Calculated properties

According to r²SCAN+U+rVV10, MgFe2Cl8 (C2/m) has a Mg-site V_zz of 0.43 ×10²¹ V/m², an EFG asymmetry (Mg) of 0.63, an absolute value of eQV_zz/h at the magnesium nucleus of 2.05 MHz, a highest-frequency Mg NQR line of 0.576 MHz, a Fe-site V_zz of -5.01 ×10²¹ V/m² and an EFG asymmetry (Fe) of 0.69.

According to r²SCAN, Pb2(BO3)Br (P321, No. 150) has a Pb-site V_zz of -26.6 ×10²¹ V/m², an EFG asymmetry (Pb) of 0.00, a B-site V_zz of 2.66 ×10²¹ V/m², an EFG asymmetry (B) of 0.00, an absolute value of eQV_zz/h at the boron nucleus of 2.61 MHz and a highest-frequency B NQR line of 1.31 MHz.

According to r²SCAN, YIrGa4 (Cmcm, No. 63) has an Y-site V_zz of 5.55 ×10²¹ V/m² and an EFG asymmetry (Y) of 0.38.

According to r²SCAN, CuScSnS3 (Cmcm, No. 63) has a Cu-site V_zz of 1.44 ×10²¹ V/m², an EFG asymmetry (Cu) of 0.77, an absolute value of eQV_zz/h at the copper nucleus of 7.68 MHz, a highest-frequency Cu NQR line of 4.20 MHz, a Sc-site V_zz of 0.91 ×10²¹ V/m² and an EFG asymmetry (Sc) of 0.16.

According to r²SCAN, Sc2RhGa2 (P4/mbm, No. 127) has a Ga-site V_zz of -2.11 ×10²¹ V/m², an EFG asymmetry (Ga) of 0.20, an absolute value of eQV_zz/h at the gallium nucleus of 8.71 MHz and a highest-frequency Ga NQR line of 4.38 MHz.

At the r²SCAN level, ScRuB4 (Pbam, No. 55) shows a Sc-site V_zz of 1.19 ×10²¹ V/m², an EFG asymmetry (Sc) of 0.91, an absolute value of eQV_zz/h at the scandium nucleus of 6.31 MHz, a highest-frequency Sc NQR line of 1.23 MHz, a Ru-site V_zz of 3.67 ×10²¹ V/m² and an EFG asymmetry (Ru) of 0.73.

At the r²SCAN level, barium cyanamide (R-3m, No. 166) shows a Ba-site V_zz of 13.0 ×10²¹ V/m², an EFG asymmetry (Ba) of 0.00, an absolute value of eQV_zz/h at the barium nucleus of 74.3 MHz, a highest-frequency Ba NQR line of 37.2 MHz, a C-site V_zz of -4.05 ×10²¹ V/m² and an EFG asymmetry (C) of 0.00.

According to r²SCAN+rVV10, Cs2TeS (Pnma, No. 62) has a Cs-site V_zz of -6.66 ×10²¹ V/m², an EFG asymmetry (Cs) of 0.90, an absolute value of eQV_zz/h at the cesium nucleus of 0.552 MHz, a highest-frequency Cs NQR line of 0.108 MHz, a Te-site V_zz of 98.8 ×10²¹ V/m² and an EFG asymmetry (Te) of 0.00.